Calculated properties

PBEsol gives HfSiC2 [P3m1] a lowest optical phonon at the zone centre (negative if imaginary) of 160.9 cm⁻¹, a mean electronic relative permittivity of 11.84 and a long-wavelength refractive index (mean over directions) of 3.442.